Computed values

- bare W(110) slab, (cyclopentadienyl)tris(dimethylamido)hafnium adsorbed on a full inhibitor layer of iodoethane (bound by EtI → C2H4* + I* + ½ H2; 2.7 per nm²), 1.48 nm² surface unit cell, gas-phase pressure of 10 Pa: transition-state theory on r2SCAN+rVV10 (remark: not checked against measurements; with estimated vibrations) log₁₀ of the equilibrium fractional surface coverage of the undissociated molecule at 250 °C, reactions excluded -8.7
- amorphous TiO₂ with 4.1 OH/nm², MoO2Cl2 adsorbed on a full inhibitor layer of ethanol (bound by EtOH + OH* → C2H5O* + H2O; 4.1 per nm²), less one molecule per cell,, 1.46 nm² surface unit cell, gas-phase pressure of 10 Pa: transition-state theory on HSE06-D3(BJ)//r2SCAN+rVV10 (remark: not checked against measurements; one patch of a glass that a learned potential made; with estimated vibrations) log₁₀ of the equilibrium fractional surface coverage of the undissociated molecule at 400 °C, reactions excluded -2.5
- a-Si₃N₄ with an areal density of 4.3 per nm² for NH₂ and 4.3 per nm² for NH, RuO4 adsorbed on a full inhibitor layer of butylamine (bound by BuNH2 → C4H11N*; 1.7 per nm²), less one molecule per cell,, 1.16 nm² surface unit cell, gas-phase pressure of 10 Pa: transition-state theory on optB88-vdW//r2SCAN+rVV10 (remark: not checked against measurements; a better pose may have been missed; one patch of a glass that a learned potential made; the adsorbed precursor is ionized, so this holds only at about one per cell; the slab has a lower form; with estimated vibrations) log₁₀ of the equilibrium fractional surface coverage of the undissociated molecule at 250 °C, reactions excluded -2.4
- bare TiN(100), bis(ethylcyclopentadienyl)ruthenium adsorbed on a full inhibitor layer of hexafluoroacetylacetone (enol) (bound by Hhfac → C5HO2F6* + ½ H2; 2.8 per nm²), less one molecule per cell,, 1.78 nm² cell, gas at 10 Pa: transition-state theory on r2SCAN+rVV10 (remark: not checked against measurements; its electronic state is in doubt; with estimated vibrations) log₁₀ of the equilibrium fractional surface coverage of the undissociated molecule at 250 °C, reactions excluded -8.7
- bare Ru(0001), bis(ethylcyclopentadienyl)ruthenium adsorbed on a full inhibitor layer of ethanol (bound by EtOH → C2H5O* + ½ H2; 5.7 per nm²), 1.57 nm² cell, gas at 10 Pa: transition-state theory on optB88-vdW//r2SCAN+rVV10 (remark: not checked against measurements; with estimated vibrations) log₁₀ of the equilibrium fractional surface coverage of the undissociated molecule at 250 °C, reactions excluded -6.9
- amorphous Al2O3 with 7.2 OH per nm², Mo(CO)6 adsorbed on a full inhibitor layer of iodoethane (bound by EtI + H* → C2H5* + HI; 4.5 per nm²), 1.11 nm² cell, gas at 10 Pa: transition-state theory on optB88-vdW//r2SCAN+rVV10 (remark: not checked against measurements; one patch of a glass that a learned potential made; the slab has a lower form; with estimated vibrations) log₁₀ of the equilibrium fractional surface coverage of the undissociated molecule at 250 °C, reactions excluded -5.7
- bare Cu(111) slab, MoCl5 adsorbed on a full inhibitor layer of acetic acid (bound by AcOH → C2H3O2* + ½ H2; 6.7 per nm²), 1.48 nm² surface unit cell, gas-phase pressure of 10 Pa: transition-state theory on rev-vdW-DF2//r2SCAN+rVV10 (remark: not checked against measurements; the adsorbed precursor is ionized, so this holds only at about one per cell; with estimated vibrations) log₁₀ of the equilibrium fractional surface coverage of the undissociated molecule at 400 °C, reactions excluded -6.5
- amorphous Ta₂O₅ with 4.7 OH/nm², tetrakis(dimethylamido)hafnium adsorbed on a full inhibitor layer of aniline (bound by aniline + OH* → C6H6N* + H2O; 3.9 per nm²), 1.27 nm² surface unit cell, gas-phase pressure of 10 Pa: transition-state theory on rev-vdW-DF2//r2SCAN+rVV10 (remark: not checked against measurements; one patch of a glass that a learned potential made; the slab has a lower form; with estimated vibrations) log₁₀ of the equilibrium fractional surface coverage of the undissociated molecule at 250 °C, reactions excluded -9.7
- amorphous SiO₂ with 4.1 OH/nm², HfI4 adsorbed on a full inhibitor layer of (dimethylamino)trimethylsilane (bound by SiMe3(NMe2) + H* → SiC3H9* + C2H7N; 2.8 per nm²), 1.45 nm² surface unit cell, gas-phase pressure of 10 Pa: transition-state theory on rev-vdW-DF2//r2SCAN+rVV10 (remark: not checked against measurements; one patch of a glass that a learned potential made; the slab has a lower form; with estimated vibrations) log₁₀ of the equilibrium fractional surface coverage of the undissociated molecule at 250 °C, reactions excluded -11.3
- Cu2O(100) with 5.6 bridging OH per nm² (a model of copper's native oxide), MoCl5 adsorbed, 1.43 nm² cell, gas at 10 Pa: transition-state theory on HSE06-D3(BJ)//r2SCAN+rVV10 (remark: not checked against measurements; an electron probably moves on adsorption; includes a rearrangement of the surface; its electronic state is in doubt) log₁₀ of the equilibrium fractional surface coverage of the undissociated molecule at 250 °C, reactions excluded 0.0
- amorphous HfO₂ with 6.7 OH/nm², dimethylbis(methylcyclopentadienyl)hafnium adsorbed on a full inhibitor layer of aniline (bound by aniline + OH* → C6H6N* + H2O; 4.2 per nm²), less one molecule per cell,, 1.19 nm² surface unit cell, gas-phase pressure of 10 Pa: transition-state theory on r2SCAN+rVV10 (remark: not checked against measurements; one patch of a glass that a learned potential made; with estimated vibrations) log₁₀ of the equilibrium fractional surface coverage of the undissociated molecule at 250 °C, reactions excluded -7.3
- hydroxylated monoclinic ZrO2(-111), with 4.5 bridging OH per nm², HfCl4 adsorbed on a full inhibitor layer of butylphosphonic acid (bound by BuPO3H2 + OH* → PC4H10O3* + H2O; 4.5 per nm²), 1.33 nm² cell, gas at 10 Pa: transition-state theory on ωB97M-V//r2SCAN+rVV10 (remark: not checked against measurements; the reference layer relaxed to a lower form; with estimated vibrations) log₁₀ of the equilibrium fractional surface coverage of the undissociated molecule at 250 °C, reactions excluded 0.0
- H/Si(100)-(2×1) at one H per dimer atom, tricarbonyl(trimethylenemethane)ruthenium adsorbed, 1.18 nm² surface unit cell, gas-phase pressure of 10 Pa: transition-state theory on HSE06-D3(BJ)//r2SCAN+rVV10 (remark: not checked against measurements) log₁₀ of the equilibrium fractional surface coverage of the undissociated molecule at 250 °C, reactions excluded -9.1
- Co(0001) with 1 ML of H in fcc hollow sites, H2 adsorbed, 0.84 nm² surface unit cell, gas-phase pressure of 10 Pa: transition-state theory on rev-vdW-DF2//r2SCAN+rVV10 (remark: not checked against measurements) log₁₀ of the equilibrium fractional surface coverage of the undissociated molecule at 250 °C, reactions excluded -6.5
- bare Mo(110), tetrakis(dimethylamido)molybdenum adsorbed on a full inhibitor layer of acetylacetone (enol) (bound by Hacac → C5H7O2* + ½ H2; 3.3 per nm²), 1.54 nm² cell, gas at 10 Pa: transition-state theory on r2SCAN+rVV10 (remark: not checked against measurements; with estimated vibrations) log₁₀ of the equilibrium fractional surface coverage of the undissociated molecule at 250 °C, reactions excluded -8.6
- a-WO₃ with 4.1 OH/nm² (W native oxide model), tricarbonyl(trimethylenemethane)ruthenium adsorbed on a full inhibitor layer of acetic acid (bound by AcOH + OH* → C2H3O2* + H2O; 3.4 per nm²), 1.46 nm² surface unit cell, gas-phase pressure of 10 Pa: transition-state theory on rev-vdW-DF2//r2SCAN+rVV10 (remark: not checked against measurements; one patch of a glass that a learned potential made; with estimated vibrations) log₁₀ of the equilibrium fractional surface coverage of the undissociated molecule at 250 °C, reactions excluded -9.4